Crystal & Case & Theory & Remark & Lower estimate of log10 of the uptake rate on nitrided Si relative to that on SiO2 at 150 °C & Lower estimate of log10 of the uptake rate on nitrided Si relative to that on SiO2 at 250 °C & Lower estimate of log10 of the uptake rate on nitrided Si relative to that on SiO2 at 350 °C & Upper limit of log10 of the uptake rate on nitrided Si over that on SiO2 at 150 °C & Upper limit of log10 of the uptake rate on nitrided Si over that on SiO2 at 250 °C & Upper limit of log10 of the uptake rate on nitrided Si over that on SiO2 at 350 °C \\
\hline
Si(100)-(2×1), with one NH2 and one H on each dimer, and every NH2 on the same side of the row versus amorphous SiO2 with 4.1 OH per nm² & initial uptake of RuO4 with no inhibitor, precursor at 10 Pa & transition-state theory on HSE06-D3(BJ)//r²SCAN+rVV10 (no better than guessing on published processes) & r2SCAN+rVV10 missed its lab check on sticking probabilities; first steps on ideal surfaces, not a film's selectivity; one patch of a glass that a learned potential made; the limits are for a further step that takes 1 s or no time; the slab has a lower form; this approach missed its lab check on selectivity & 13.3 & 11.6 & 10.3 & 25.0 & 23.3 & 22.1 \\